harmonic transition-state theory on r2SCAN+rVV10//rev-vdW-DF2 run on the reaction CH3OH* → CH2OH* + H* on Mo(110) precovered with 4.5 N(CH3)2 per nm², 1.12 nm² cell (remark: the same calculation in rev-vdW-DF2 missed its lab check on clean surfaces' barriers; the layer rearranges into a higher form than its reference, and a lower one may exist) finished: log10 k_fwd (s⁻¹) at 200 °C = 6.9, log10 k_fwd (s⁻¹) at 300 °C = 7.8, log10 k_fwd (s⁻¹) at 400 °C = 8.4, 300 °C reverse rate constant per site at unit coverages, log10(k/s⁻¹) = 3.1, log10(s_r) at 300 °C, with s_r the reactive sticking coefficient without blocking by the layer = -5.0
PBEsol on HSE06 geometries run on m-hafnium oxide, C_O–Sn_Hf center, charge -1, spin 1/2, on the O site with 4 Hf at a mean 2.20 Å, about C1 symmetry, nucleus: Hf with 6 O at 2.03 to 2.28 Å and 1 C at 2.24 Å, 2.24 Å from the atom with the most spin (remark: this charge is never the stable one; the isotropic part lacks core polarization) finished: Hf-177 isotropic HFCC = 57.1 MHz, ¹⁷⁷Hf dipolar HFC A_dip (A∥ = A_iso + 2A_dip) = 7.95 MHz
HSE06 on r2SCAN geometries run on amorphous oxide of In and Ga in the atomic ratio 1:5, Ga atom (bonded to 4 O; 3.68 Å from the defect) at an O vacancy (charge 0; the missing O was bonded to 3 Ga; nearest metals Ga at 1.5 Å, Ga at 1.5 Å, Ga at 3.4 Å, Ga at 3.7 Å and Ga at 3.7 Å) (remark: such values missed their lab check; a learned potential made the glass; includes a lasting rearrangement of the glass) finished: nuclear quadrupole coupling constant C_Q of ⁷¹Ga = 31.8 MHz
DD-PBE0 on HSE06 geometries run on wurtzite aluminum nitride, Be_Al–Mg_Al center, charge 0, spin 1, about C1 symmetry, nucleus: Be with 3 N at 1.68 to 1.70 Å, part of the defect, 2.58 Å from the atom with the most spin finished: isotropic hyperfine coupling constant for ⁹Be = 3.42 MHz, axial component b of the beryllium-9 hyperfine tensor (A∥ = A_iso + 2b) = -0.43 MHz, quadrupole interaction constant eQV_zz/h for ⁹Be = 2.03 MHz, spin-up minus spin-down electron count in the atom's Voronoi cell = 0.005 electrons